DFT results

We ran transition-state theory on rev-vdW-DF2//r2SCAN+rVV10 on the reaction [CH3S]* + HfCl4 → Cl* + [CH3S]HfCl3 at a full inhibitor layer of methanethiol (bound by MeSH + OH* → CH3S* + H2O; 3.3 per nm²), less one molecule per cell, on non-crystalline HfO$_{2}$ with 6.7 surface OH groups per square nanometer (surface cell area 1.19 nm², p = 10 Pa) (remark: not checked against measurements; from a constrained structure, not a true saddle; in the adsorbed product the ligand only bridges to the surface; one patch of a glass that a learned potential made; the true top may be higher; with estimated vibrations) and found that its log10 of the net rate per site in s⁻¹ at 150 °C, for this reaction in the absence of competing ones is 2.7, its log10 of the net rate per site in s⁻¹ at 250 °C, for this reaction in the absence of competing ones is 3.9 and its log10 of the net rate per site in s⁻¹ at 350 °C, for this reaction in the absence of competing ones is 3.7.